[r²SCAN] Σ5 (210)[001] symmetric tilt CSL boundary in L1₂ Al3Sc with Al substituted by Ti, solute at the Al site with the most free volume, 1 atom per 1.12 nm² (remark: not checked against measurements): segregation energy relative to a substitutional site in bulk Al3Sc (negative = favorable segregation) = -0.29 eV